Calculated properties

formula & space group & theory & result \\
\hline
K$_{2}$ZnSe$_{2}$ & Ibam & DFT-PBEsol & bulk modulus B$_{0}$ 24 GPa \\
Zn$_{2}$Si$_{2}$P$_{3}$Sb & C2 & DFT-PBEsol & m$_{h}$* (harmonic average over directions) 0.210 m_0; isotropic shear modulus μ (Hill approximation) 47.36 GPa; Young's modulus E in the Hill approximation 118.8 GPa; isotropic Poisson ratio (VRH) 0.255; longitudinal sound velocity v$_{l}$ (polycrystalline) 5.958 km s⁻¹ \\